Computed values

Crystal & Symmetry & Case & Functional & Energy of adsorption of CO from the Heyd–Scuseria–Ernzerhof (HSE06) functional [eV] \\
\hline
Sb2AsS2 & C2/m & (20-1) surface & the study of adsorption in HSE06 (starting from r2SCAN+rVV10's structures) & -0.08 \\
Mg$_3$HgTe$_4$ & I$\bar{4}$2m, #121 & (102) slab, slab: large & the study of adsorption in HSE06 (starting from r2SCAN+rVV10's structures) & -0.36 \\